Calculated properties

- Y2MnAsO8 in I-4m2, neutral missing O atom (next to 1 Mn), 36-atom cell: GGA-PBEsol (remark: doubtful: the moment doesn't fit the electron count, so bands are partly filled on this k-mesh) net magnetic moment of the simulation cell (spin only) 6.492 μB, largest atomic spin magnetic moment 1.734 μB